DFT results

optB88-vdW//rev-vdW-DF2 predicts that the Al–I bond-breaking step Al[MeC(NMe)2]I2* → Al[MeC(NMe)2]I* + I* on Al3Sc(111) (mixed Al/Sc termination) (Me-amd: N,N'-dimethylacetamidinate) (remark: this method puts whole depositions too far uphill; an adsorbate has partly split) has a reaction energy at infinite separation of the adsorbed species of -0.15 eV.

DFT (r2SCAN) gives an O atom (bonded to 1 In and 2 Ga; 2.90 Å from the defect) at an O vacancy holding one H (charge -1; as H on metal; the missing O was bonded to 2 In and 1 Zn; nearest metals Zn at 1.7 Å, In at 1.7 Å, In at 2.3 Å, Zn at 3.2 Å and In at 3.3 Å) in a-InGaZnO4 (low density, 5.53 g/cc) (remark: such values missed their lab check; a learned potential made the glass; metals trap two of the electrons, and in HSE06 such forms are almost never as stable as charge +1) a C_Q(¹⁷O) of 4.06 MHz and an asymmetry ηQ of the quadrupole coupling tensor of 0.32.

harmonic transition-state theory on r2SCAN+rVV10//rev-vdW-DF2 gives the reaction CH3CH(CH)NC(CH3)NCH(CH2)CH3* + O* → CH3CH(CH)NC(CH3)NCH(CH)CH3* + OH* on Co(0001) (remark: the same calculation in rev-vdW-DF2 missed its lab check on barriers; its magnetic state may differ from rev-vdW-DF2's; the barrier may be far too high, as the path may not begin at the reactant's lowest pose) a log10 k_fwd (s⁻¹ per site, unit coverages) at 200 °C of 5.3, a log10 k_fwd (s⁻¹ per site, unit coverages) at 300 °C of 6.7, a log10 k_fwd (s⁻¹ per site, unit coverages) at 400 °C of 7.8 and a log10 of the reverse rate coefficient in s⁻¹ per surface site at 300 °C, for unit coverages of the reacting species of 3.4.

transition-state theory on rev-vdW-DF2//r2SCAN+rVV10 predicts that the reaction C6H15O3Si* + H2 → Si(nPr)(OMe)3 + H* at a full inhibitor layer of trimethoxy(propyl)silane (bound by Si(nPr)(OMe)3 → SiC6H15O3* + ½ H2; 1.9 per nm²) on clean (0001) surface of ruthenium (supercell area 1.57 nm², p_gas = 10 Pa) (remark: r2SCAN+rVV10 missed its lab check on layers' densities and losses; a barrierless path may exist; a higher saddle may lie on the way; the adsorbed molecule has a nearly broken bond; the loss may only thin the layer; the reference surface relaxed to a lower form) has a log10 of the net turnover frequency in s⁻¹ at 150 °C, neglecting competing reactions of 4.9, a log10 of the net turnover frequency in s⁻¹ at 250 °C, neglecting competing reactions of 4.8, a log10 of the net turnover frequency in s⁻¹ at 350 °C, neglecting competing reactions of 4.5 and a log10 of the net turnover frequency in s⁻¹ at 450 °C, neglecting competing reactions of 4.3.

optB88-vdW//r2SCAN+rVV10 gives the reaction O-H* + Ru(chd)(CO)3 → O-Ru(CO)3(chd·H)* (Ru(chd)(CO)3 = tricarbonyl(1,3-cyclohexadiene)ruthenium) at a full inhibitor layer of bis(dimethylamino)dimethylsilane (bound by SiMe2(NMe2)2 + H* → SiC4H12N* + C2H7N; 2.1 per nm²), less one molecule per cell, on amorphous SiO2 with 4.1 OH per 100 Å² of surface (1.45 nm² supercell) (remark: not checked against measurements; an unconfirmed saddle; one patch of a glass that a learned potential made; the reference layer relaxed to a lower form; the slab has a lower form) a transition-state level, with the zero of energy at the separated reactants of 0.39 eV, an ETS − EIS, with the adsorbed state as initial state (IS) of 1.32 eV and a ΔE‡ shift of the TS level by the inhibitor (inhibited − uninhibited, best site on each) of 0.74 eV.

PBEsol on HSE06 geometries predicts that B on C's site in 4H-SiC (space group P63mc) (4H polytype, charge +1, spin 1, on the quasi-cubic site of C, about Cs symmetry, nucleus: Si with 4 C at 1.88 to 1.90 Å, 4.77 Å from the atom with the most spin, mean of 2 alike) (remark: the ground state is unsure) has a spin density integrated over the atom's Voronoi cell of 0.013 electrons.

r2SCAN+rVV10 gives coherently strained Ta on Au(110) (3 ML film) an E_vac − EF of 3.93 eV, a shortest interfacial bond length to substrate Au of 2.85 Å, an atoms-in-molecules (AIM) charge per atom of the first layer of 0.76 e, an absolute Hirshfeld spin moment per atom of the top layer of 0.49 μB and a top-layer εd relative to EF of 0.93 eV.

rev-vdW-DF2 with HSE06 band edges predicts that Ru_i in orthorhombic GeAsSe (space group Pnna, No. 52) (μi = μi(pure element) for every species) (remark: a lower state may be missing; not checked against measurements) has a ΔHf (EF = E_VBM + Eg/2) of 1.74 eV and a lowest-formation-energy charge state at midgap of 0.00 e.